Calculations on tetragonal Ca<sub>2</sub>CuZn<sub>3</sub>Ge<sub>4</sub> [P-4m2] with r2SCAN yield an average interband ε₂ between 800 and 2500 nm of 23.
Calculations on monoclinic SrPtAu<sub>11</sub> [C2/m] with r2SCAN yield an average interband ε₂ between 800 and 2500 nm of 35.